First-principles data

chromium germanium carbide MAX phase by optB88-vdW (remark: in its own antiferromagnetic order) => magnetic moment 0.00 μ_B/atom
delta-erbium(III) sulfide, r2SCAN-optimized structure by LC-ωPBE (remark: 4f levels left out) => computed direct band gap 7.10 eV [experiment: band gap = 2.58 eV (monoclinic, single crystal)]